Calculated properties

Task: estimate the r²SCAN result for polar o-HfO2 with 6.25% of the cations replaced by Gd and 1.56% of the O sites left vacant as compensation (-2% biaxial strain relative to the polar phase's (001) plane, lowest-energy orientation for this phase, one Hf30Gd2O63 SQS cell) (remark: not checked against measurements).
Answer: shortest cell edge in the pseudocubic setting 4.948 angstrom, length of the middle pseudocubic axis 5.162 angstrom and largest of the three pseudocubic cell lengths 5.288 angstrom

Task: estimate the r²SCAN result for antipolar orthorhombic (Pbca) Hf0.5Zr0.5O2 with Ta on 12.5% of the cation sites and N on 6.25% of the anion sites (stress-free, one quasi-random Hf14Zr14Ta4O60N4 cell) (remark: not checked against measurements).
Answer: shortest cell edge in the pseudocubic setting 5.007 angstrom, length of the middle pseudocubic axis 5.072 angstrom and largest of the three pseudocubic cell lengths 5.233 angstrom

Task: estimate the GGA-PBEsol result for antipolar orthorhombic (Pbca) Hf0.5Zr0.5O2 with N on 1.56% of the anion sites and F on 1.56% of the anion sites (unstressed, disorder represented by a single Hf16Zr16O62NF quasirandom cell) (remark: not checked against measurements).
Answer: shortest cell edge in the pseudocubic setting 5.012 angstrom, length of the middle pseudocubic axis 5.068 angstrom and largest of the three pseudocubic cell lengths 5.233 angstrom

Task: estimate the r2SCAN+rVV10 result for the antipolar Pbca phase of ZrO2 with Sr and Nb substituted on 6.25% and 12.5% of the cation sites, respectively (unstressed, disorder represented by a single Zr26Nb4Sr2O64 quasirandom cell) (remark: not checked against measurements).
Answer: shortest cell edge in the pseudocubic setting 5.043 angstrom, length of the middle pseudocubic axis 5.099 angstrom and largest of the three pseudocubic cell lengths 5.273 angstrom

Q: What does GGA-PBEsol give for the tetragonal polymorph of HfO2 (P42/nmc) with 3.12% of its cation sites taken by Si and 3.12% by Ce (unstressed, disorder represented by a single Hf30SiCeO64 quasirandom cell) (remark: not checked against measurements; the tetragonal cell is distorted, and is tetragonal only on average)?
A: The shortest cell edge in the pseudocubic setting is 5.053 angstrom, the length of the middle pseudocubic axis is 5.076 angstrom and the largest of the three pseudocubic cell lengths is 5.194 angstrom.

Task: estimate the r²SCAN result for Ce-doped antipolar orthorhombic Pbca ZrO2 with 12.5% of the cation sites occupied by Ce (0% biaxial strain relative to the polar phase's (001) plane, lowest-energy orientation for this phase, one Zr28Ce4O64 SQS cell) (remark: not checked against measurements).
Answer: shortest cell edge in the pseudocubic setting 5.105 angstrom, length of the middle pseudocubic axis 5.123 angstrom and largest of the three pseudocubic cell lengths 5.323 angstrom

Q: What does LDA give for antipolar orthorhombic (Pbca) HfO2 doped with 6.25 cat.% In, charge-compensated by oxygen vacancies on 1.56% of the O sites (0% biaxial strain relative to the polar phase's (001) plane, lowest-energy orientation for this phase, one Hf30In2O63 SQS cell) (remark: not checked against measurements)?
A: The shortest cell edge in the pseudocubic setting is 4.987 angstrom, the length of the middle pseudocubic axis is 4.997 angstrom and the largest of the three pseudocubic cell lengths is 5.184 angstrom.

Q: What does r2SCAN+rVV10 give for polar o-HfO2 with 12.5% of the cations replaced by Ce (-2% biaxial strain relative to the polar phase's (111) plane, lowest-energy orientation for this phase, one Hf28Ce4O64 SQS cell) (remark: not checked against measurements)?
A: The shortest cell edge in the pseudocubic setting is 5.051 angstrom, the length of the middle pseudocubic axis is 5.076 angstrom and the largest of the three pseudocubic cell lengths is 5.222 angstrom.

Task: estimate the r²SCAN result for polar o-Hf0.5Zr0.5O2 with 12.5% of the cations replaced by Ga and 3.12% of the O sites left vacant as compensation (-2% biaxial strain relative to the polar phase's (001) plane, lowest-energy orientation for this phase, one Hf14Zr14Ga4O62 SQS cell) (remark: not checked against measurements).
Answer: shortest cell edge in the pseudocubic setting 4.926 angstrom, length of the middle pseudocubic axis 5.166 angstrom and largest of the three pseudocubic cell lengths 5.291 angstrom

Task: estimate the GGA-PBEsol result for the antipolar Pbca phase of ZrO2 with Sc and Mo substituted on 6.25% and 3.12% of the cation sites, respectively (unstressed, disorder represented by a single Zr29Sc2MoO64 quasirandom cell) (remark: not checked against measurements).
Answer: shortest cell edge in the pseudocubic setting 5.010 angstrom, length of the middle pseudocubic axis 5.064 angstrom and largest of the three pseudocubic cell lengths 5.237 angstrom

Q: What does r2SCAN+rVV10 give for tetragonal (P42/nmc) Hf0.25Zr0.75O2 with Al on 6.25% of the cation sites and compensating vacancies on 1.56% of the O sites (stress-free, one quasi-random Zr23Hf7Al2O63 cell) (remark: not checked against measurements)?
A: The shortest cell edge in the pseudocubic setting is 5.057 angstrom, the length of the middle pseudocubic axis is 5.057 angstrom and the largest of the three pseudocubic cell lengths is 5.189 angstrom.

Q: What does LDA give for the antipolar Pbca phase of HfO2 with Al and Nb substituted on 6.25% and 6.25% of the cation sites, respectively (+2% biaxial strain relative to the polar phase's (001) plane, lowest-energy orientation for this phase, one Hf28Al2Nb2O64 SQS cell) (remark: not checked against measurements)?
A: The shortest cell edge in the pseudocubic setting is 4.836 angstrom, the length of the middle pseudocubic axis is 5.040 angstrom and the largest of the three pseudocubic cell lengths is 5.282 angstrom.

Task: estimate the LDA result for monoclinic P21/c Hf0.5Zr0.5O2 co-doped with La (6.25%) and Ta (6.25%) on the cation sublattice (+2% biaxial strain relative to the polar phase's (001) plane, lowest-energy orientation for this phase, one Hf14Zr14La2Ta2O64 SQS cell) (remark: not checked against measurements).
Answer: shortest cell edge in the pseudocubic setting 5.121 angstrom, length of the middle pseudocubic axis 5.135 angstrom and largest of the three pseudocubic cell lengths 5.320 angstrom

Task: estimate the GGA-PBEsol result for polar o-ZrO2 with 6.25% of the cations replaced by Lu and 1.56% of the O sites left vacant as compensation (+2% biaxial strain relative to the polar phase's (111) plane, lowest-energy orientation for this phase, one Zr30Lu2O63 SQS cell) (remark: not checked against measurements).
Answer: shortest cell edge in the pseudocubic setting 5.101 angstrom, length of the middle pseudocubic axis 5.127 angstrom and largest of the three pseudocubic cell lengths 5.299 angstrom

Q: What does GGA-PBEsol give for non-polar orthorhombic (Pbcn) HfO2 with Tb on 6.25% of the cation sites and compensating vacancies on 1.56% of the O sites (stress-free, one quasi-random Hf30Tb2O63 cell) (remark: not checked against measurements)?
A: The shortest cell edge in the pseudocubic setting is 4.960 angstrom, the length of the middle pseudocubic axis is 5.200 angstrom and the largest of the three pseudocubic cell lengths is 5.658 angstrom.

Q: What does r²SCAN give for the tetragonal polymorph of ZrO2 (P42/nmc) with 3.12% of its cation sites taken by Ga and 3.12% by V (unstressed, disorder represented by a single Zr30GaVO64 quasirandom cell) (remark: not checked against measurements)?
A: The shortest cell edge in the pseudocubic setting is 5.084 angstrom, the length of the middle pseudocubic axis is 5.087 angstrom and the largest of the three pseudocubic cell lengths is 5.227 angstrom.

Q: What does LDA give for polar o-ZrO2 with 6.25% of the cations replaced by Ba and 3.12% of the O sites left vacant as compensation (+2% biaxial strain relative to the polar phase's (111) plane, lowest-energy orientation for this phase, one Zr30Ba2O62 SQS cell) (remark: not checked against measurements; the best-oriented polar phase is strongly distorted)?
A: The shortest cell edge in the pseudocubic setting is 5.057 angstrom, the length of the middle pseudocubic axis is 5.130 angstrom and the largest of the three pseudocubic cell lengths is 5.235 angstrom.

Task: estimate the LDA result for monoclinic (P21/c) Hf0.5Zr0.5O2 with Sn on 6.25% of the cation sites (clamped to the polar phase's (111) plane at -2% biaxial strain, in its own lowest orientation, one quasi-random Hf15Zr15Sn2O64 cell) (remark: not checked against measurements; the monoclinic phase is strongly distorted).
Answer: shortest cell edge in the pseudocubic setting 4.994 angstrom, length of the middle pseudocubic axis 5.113 angstrom and largest of the three pseudocubic cell lengths 5.297 angstrom

Task: estimate the r2SCAN+rVV10 result for polar o-Hf0.5Zr0.5O2 with 6.25% of the cations replaced by Ba and 3.12% of the O sites left vacant as compensation (+2% biaxial strain relative to the polar phase's (111) plane, lowest-energy orientation for this phase, one Hf15Zr15Ba2O62 SQS cell) (remark: not checked against measurements; the best-oriented polar phase is strongly distorted).
Answer: shortest cell edge in the pseudocubic setting 5.084 angstrom, length of the middle pseudocubic axis 5.158 angstrom and largest of the three pseudocubic cell lengths 5.291 angstrom

Task: estimate the LDA result for o-Hf0.5Zr0.5O2 (Pca2₁, polar) with 1.56% of O sites vacant and uncompensated (0% biaxial strain relative to the polar phase's (001) plane, lowest-energy orientation for this phase, one Hf16Zr16O63 SQS cell) (remark: not checked against measurements).
Answer: shortest cell edge in the pseudocubic setting 4.997 angstrom, length of the middle pseudocubic axis 5.004 angstrom and largest of the three pseudocubic cell lengths 5.197 angstrom

Q: What does LDA give for polar orthorhombic (Pca21) HfO2 with Gd on 12.5% of the cation sites and compensating vacancies on 3.12% of the O sites (clamped to the polar phase's (001) plane at 0% biaxial strain, in its own lowest orientation, one quasi-random Hf28Gd4O62 cell) (remark: not checked against measurements)?
A: The shortest cell edge in the pseudocubic setting is 5.024 angstrom, the length of the middle pseudocubic axis is 5.071 angstrom and the largest of the three pseudocubic cell lengths is 5.198 angstrom.

Task: estimate the HSE result for the tetragonal (P42/nmc) phase of HfO2 doped with Ho on 18.8% of cation sites, with 4.69% of the O sites vacant for charge compensation (unstressed, disorder represented by a single Hf26Ho6O61 quasirandom cell) (remark: not checked against measurements; the tetragonal cell is distorted, and is tetragonal only on average; nearer to cubic than to tetragonal).
Answer: shortest cell edge in the pseudocubic setting 5.121 angstrom, length of the middle pseudocubic axis 5.129 angstrom and largest of the three pseudocubic cell lengths 5.153 angstrom

Task: estimate the r²SCAN result for the tetragonal polymorph of ZrO2 (P42/nmc) with 6.25% of its cation sites taken by Sr and 12.5% by Ta (unstressed, disorder represented by a single Zr26Ta4Sr2O64 quasirandom cell) (remark: not checked against measurements; the tetragonal cell is distorted, and is tetragonal only on average).
Answer: shortest cell edge in the pseudocubic setting 5.110 angstrom, length of the middle pseudocubic axis 5.135 angstrom and largest of the three pseudocubic cell lengths 5.348 angstrom

Task: estimate the LDA result for antipolar orthorhombic (Pbca) ZrO2 doped with 3.12 cat.% Zn, charge-compensated by oxygen vacancies on 1.56% of the O sites (-2% biaxial strain relative to the polar phase's (111) plane, lowest-energy orientation for this phase, one Zr31ZnO63 SQS cell) (remark: not checked against measurements).
Answer: shortest cell edge in the pseudocubic setting 4.961 angstrom, length of the middle pseudocubic axis 5.011 angstrom and largest of the three pseudocubic cell lengths 5.168 angstrom

Task: estimate the LDA result for polar o-Hf0.5Zr0.5O2 with 12.5% of the cations replaced by La and 3.12% of the O sites left vacant as compensation (0% biaxial strain relative to the polar phase's (001) plane, lowest-energy orientation for this phase, one Hf14Zr14La4O62 SQS cell) (remark: not checked against measurements).
Answer: shortest cell edge in the pseudocubic setting 5.067 angstrom, length of the middle pseudocubic axis 5.112 angstrom and largest of the three pseudocubic cell lengths 5.228 angstrom

Q: What does GGA-PBEsol give for the tetragonal polymorph of HfO2 (P42/nmc) with 9.38% of its cation sites taken by Sc and 9.38% by V (unstressed, disorder represented by a single Hf26Sc3V3O64 quasirandom cell) (remark: not checked against measurements; the tetragonal cell is distorted, and is tetragonal only on average)?
A: The shortest cell edge in the pseudocubic setting is 5.012 angstrom, the length of the middle pseudocubic axis is 5.063 angstrom and the largest of the three pseudocubic cell lengths is 5.185 angstrom.

Task: estimate the r2SCAN+rVV10 result for polar o-ZrO2 with 3.12% of the cations replaced by Be and 1.56% of the O sites left vacant as compensation (+2% biaxial strain relative to the polar phase's (111) plane, lowest-energy orientation for this phase, one Zr31BeO63 SQS cell) (remark: not checked against measurements).
Answer: shortest cell edge in the pseudocubic setting 5.099 angstrom, length of the middle pseudocubic axis 5.119 angstrom and largest of the three pseudocubic cell lengths 5.314 angstrom

Task: estimate the GGA-PBEsol result for antipolar orthorhombic Pbca Hf0.5Zr0.5O2 (-1% biaxial strain relative to the polar phase's (011) plane, lowest-energy orientation for this phase, one Hf16Zr16O64 SQS cell) (remark: not checked against measurements).
Answer: shortest cell edge in the pseudocubic setting 5.010 angstrom, length of the middle pseudocubic axis 5.055 angstrom and largest of the three pseudocubic cell lengths 5.190 angstrom

Q: What does LDA give for antipolar orthorhombic (Pbca) Hf0.5Zr0.5O2 with Sc on 9.38% of the cation sites and V on 9.38% of the cation sites (stress-free, one quasi-random Hf13Zr13Sc3V3O64 cell) (remark: not checked against measurements)?
A: The shortest cell edge in the pseudocubic setting is 4.922 angstrom, the length of the middle pseudocubic axis is 4.984 angstrom and the largest of the three pseudocubic cell lengths is 5.155 angstrom.

Q: What does GGA-PBEsol give for antipolar orthorhombic (Pbca) ZrO2 doped with 6.25 cat.% Ho, charge-compensated by oxygen vacancies on 1.56% of the O sites (unstressed, disorder represented by a single Zr30Ho2O63 quasirandom cell) (remark: not checked against measurements)?
A: The shortest cell edge in the pseudocubic setting is 5.038 angstrom, the length of the middle pseudocubic axis is 5.100 angstrom and the largest of the three pseudocubic cell lengths is 5.259 angstrom.

Task: estimate the r2SCAN+rVV10 result for antipolar orthorhombic (Pbca) HfO2 doped with 6.25 cat.% Ba, charge-compensated by oxygen vacancies on 3.12% of the O sites (+2% biaxial strain relative to the polar phase's (001) plane, lowest-energy orientation for this phase, one Hf30Ba2O62 SQS cell) (remark: not checked against measurements).
Answer: shortest cell edge in the pseudocubic setting 4.937 angstrom, length of the middle pseudocubic axis 5.114 angstrom and largest of the three pseudocubic cell lengths 5.384 angstrom

Q: What does r2SCAN+rVV10 give for antipolar orthorhombic (Pbca) ZrO2 doped with 6.25 cat.% In, charge-compensated by oxygen vacancies on 1.56% of the O sites (0% biaxial strain relative to the polar phase's (001) plane, lowest-energy orientation for this phase, one Zr30In2O63 SQS cell) (remark: not checked against measurements)?
A: The shortest cell edge in the pseudocubic setting is 5.048 angstrom, the length of the middle pseudocubic axis is 5.069 angstrom and the largest of the three pseudocubic cell lengths is 5.269 angstrom.